Calculated properties

| crystal | system | theory | remark | Si-H bond length, charge state 0 [Å] | harmonic Si-H stretching-mode wavenumber (q = 0) [cm⁻¹] | anharmonic Si–H stretching frequency, charge state 0 [cm⁻¹] | harmonic Si-D stretch wavenumber at charge state 0 [cm⁻¹] | anharmonic ν(Si-D), q = 0 [cm⁻¹] |
|---|---|---|---|---|---|---|---|---|
| Si dangling bond (backed by three O) with added H near the interface of SiO2 on Si(001) | distance from interface 1 into the amorphous SiO2: 3.1 Å | DFT-r2SCAN | one site in one model; this method missed its lab check | 1.460 | 2344 | 2280 | 1687 | 1653 |
| O vacancy with added H and OH near the interface of amorphous SiO2 on amorphous InGaZnO4 (model 2) | distance from interface 1 into the amorphous SiO2: 1.7 Å | DFT-r2SCAN | one site in one model; this method missed its lab check | 1.456 | 2372 | 2310 | 1707 | 1674 |